cyclo-CH2CH2CH2CHCH adsorbed on Ni(111) was studied in r²SCAN+rVV10//rev-vdW-DF2 (remark: the same calculation in rev-vdW-DF2 missed its lab check on binding energies), where its harmonic free energy of adsorption at 10 Pa (200 °C) equals -0.07 eV, its harmonic free energy of adsorption at 10 Pa (300 °C) equals 0.20 eV and its harmonic free energy of adsorption at 10 Pa (400 °C) equals 0.46 eV.
Within transition-state theory on ωB97M-V//r²SCAN+rVV10, the reaction O-H* + Ru(C6H6)(chd) → O-Ru(C6H6)(chd·H)* (Ru(C6H6)(chd) = (benzene)(1,3-cyclohexadiene)ruthenium) at a full inhibitor layer of bis(dimethylamino)dimethylsilane (bound by SiMe2(NMe2)2 + H* → SiC4H12N* + C2H7N; 2.1 per nm²), less one molecule per cell, on amorphous SiO2 with 4.1 OH per nm² (1.45 nm² cell, gas at 10 Pa) (remark: not checked against measurements; from a constrained structure, not a true saddle; one patch of a glass that a learned potential made; the product can fall back, so it assumes a further step that takes 1 s; the reference layer relaxed to a lower form; the slab has a lower form; with estimated vibrations) is found to have a log10 of the net rate per site in s⁻¹, ignoring competing reactions (150 °C) of -15.3, a log10 of the net rate per site in s⁻¹, ignoring competing reactions (250 °C) of -12.7 and a log10 of the net rate per site in s⁻¹, ignoring competing reactions (350 °C) of -12.0.
the gas-phase protolysis RuCp2 + N2H4 → Ru(NH2NH)Cp + CpH was studied in transition-state theory with Eckart tunneling on r²SCAN-D4//ωB97X-D3(BJ) (remark: the same calculation in ωB97M-V missed its lab check on rates; part of the path wasn't followed, so the barrier may be higher), where its log10 of the rate constant in cm³ molecule⁻¹ s⁻¹ (100 °C, high-pressure limit) equals -37.3, its log10 of the rate constant in cm³ molecule⁻¹ s⁻¹ (200 °C, high-pressure limit) equals -31.6, its log10 of the rate constant in cm³ molecule⁻¹ s⁻¹ (300 °C, high-pressure limit) equals -28.4 and its log10 of the rate constant in cm³ molecule⁻¹ s⁻¹ (400 °C, high-pressure limit) equals -26.2.
trisilylamine adsorbed on Ir(111), with a quarter layer of O in fcc hollows (2×2) (0.98 intact molecules per nm²) was studied in r²SCAN+rVV10 (remark: at best metastable, as a reacted form is lower in r2SCAN+rVV10), where its deformation energy of the surface equals 0.20 eV, its deformation energy of the adsorbate equals 0.58 eV, its interaction energy of the deformed adsorbate and surface equals -1.61 eV and its nonlocal dispersion term of the adsorption energy equals -0.73 eV.
Within GGA-PBEsol, the band of the rock of CH3 bonded to Si (mixed with the wag of SiH2 bonded to C and Si; Si-C stretch of CH3 bonded to Si; the lower in wavenumber of 2 such; one mode per cell) at the reacting site before the step SiH2CH3* → SiH* + CH4(g) (at two bonded surface atoms (Si-SiH2CH3 and Si-H)) on (110)-oriented silicon with hydrogen surface termination outside the reaction site (cell area 1.3 nm²) (remark: not checked against measurements) is found to have an infrared intensity (per cell, field normal to the surface) of 10 km/mol.
Experimentally, VB (Cmcm) has a formation enthalpy of -0.71768 eV/atom (298 K). Within optB88-vdW//rev-vdW-DF2, CrB-type vanadium monoboride (Cmcm) (remark: not checked against measurements) is found to have a formation energy of -0.8 eV/atom.
Within r²SCAN, a vacancy on the C sublattice paired with a vacancy on the C sublattice (V_C–V_C) in 4H-carborundum (4H polytype, charge 0, on the C site with 4 Si at 1.89 Å, atom: Si with 3 C at 1.85 to 1.87 Å, 2.0 Å from the defect) (remark: the vacancy's electrons may be shared out unevenly) is found to have a Bader charge of Si (ground state) of 2.21 e and a change in the Bader charge of Si (from the perfect crystal) of -0.53 e.
the aqueous cleavage of the Ge-O bond of GeCl2(OH)-OGeH3 (a cluster model of GeO2) by HF with H3O⁺ (3 further explicit waters, etchant at 1 mol/L, its parts already together, associative path) was studied in ωB97M-V/C-PCM//B3LYP-D4 (remark: this method missed its lab check; in ωB97M-V/SMD it lies below a neighboring minimum, so is no barrier from that side), where its Gibbs energy of the second transition state relative to the separated reactants (H transfer, 25 °C) equals 44.2 kJ/mol.